La2InBi5 in Cmmm, mercury-on-indium substitution, 1 of 4 replaced by DFT-PBEsol → mean density of states in a window of roughly ±0.4 eV centred on E_F 0.597 states/eV per atom
YSb4Te7 in P-3m1 by DFT-PBEsol → mean density of states in a window of roughly ±0.4 eV centred on E_F 0.400 states/eV per atom
SrAlSi2 in P-3m1, tin-on-aluminum substitution, x_Sn = 5.56% by DFT (r2SCAN) → mean density of states in a window of roughly ±0.4 eV centred on E_F 0.172 states/eV per atom
YNiGa in Pnma by DFT-PBEsol → mean density of states in a window of roughly ±0.4 eV centred on E_F 0.668 states/eV per atom
Cd8La2LiZn in Pmm2 by MS-B86bl → mean density of states in a window of roughly ±0.4 eV centred on E_F 0.489 states/eV per atom
ε-FeSi-type nickel monosilicide, niobium-on-silicon substitution, 1 of 16 replaced by hybrid DFT (HSE06) → mean density of states in a window of roughly ±0.4 eV centred on E_F 0.271 states/eV per atom
VW7 in P4/mmm, neutral vacancy on the tungsten sublattice (site 2 of 4), 32-site supercell by DFT (r2SCAN) → mean density of states in a window of roughly ±0.4 eV centred on E_F 0.476 states/eV per atom
Fe2CoGe in F-43m by DFT (r2SCAN) → mean density of states in a window of roughly ±0.4 eV centred on E_F 0.621 states/eV per atom, near-E_F spin polarization -32.93 %, maximum local spin moment 2.850 Bohr magnetons